When the neutral point defect V_Al in MgAl2SiN4 (I-42m) (Al-rich) is calculated with DFT-r2SCAN, the E_form is 9.25 eV. When the neutral point defect V_Sr in Sr4RhO6 (R-3c) (site 6a at 0 0 0.25, Sr-rich) is calculated with DFT-r2SCAN, the E_form is 5.89 eV. When the neutral point defect V_Zn in PrZn3P3 (P6_3/mmc) (site 4f at 1/3 2/3 0.63, Zn-rich) is calculated with DFT-r2SCAN, the E_form is 1.44 eV. When the neutral point defect V_Zn in BaZn2 (C2/c) (Zn-rich) is calculated with DFT-r2SCAN, the E_form is 0.63 eV. We ran r2SCAN+U on the neutral point defect V_O in CaNi7O12 (Im-3) (O-rich) and found that its E_form is 1.31 eV. When a neutral Zn vacancy in Ir2Zn11 (I-43m) (site 8c at 0.39 0.39 0.39, Zn-rich) is calculated with DFT-r2SCAN, the E_form is 0.89 eV. We ran DFT-r2SCAN on the neutral point defect V_O in mullite-type Bi2Al4O9 (site 4g at 0.14 0.07 0, O-rich) and found that its E_form is 5.02 eV. When the neutral point defect V_S in monoclinic Cu2SiS3 (site 4a at 0.37 0.42 0.12, S-rich) is calculated with DFT-r2SCAN, the E_form is 2.37 eV. When a neutral Ni vacancy in Co7NiSi16 (Fm-3m) (Ni-rich) is calculated with DFT-r2SCAN, the E_form is 2.42 eV. When the neutral point defect V_Si in SrSi6N8 (Imm2) (site 4d at 0 0.37 0.49, Si-rich) is calculated with DFT-r2SCAN, the E_form is 8.23 eV. We ran DFT-r2SCAN on a neutral Zr vacancy in wurtsalt ZnZrN2 (P3m1) (Zr-rich) and found that its E_form is 10.03 eV. When the neutral point defect V_O in InSb(P2O7)2 (Pna2_1) (site 4a at 0.24 0.33 0.5, O-rich) is calculated with DFT-r2SCAN, the E_form is 3.58 eV.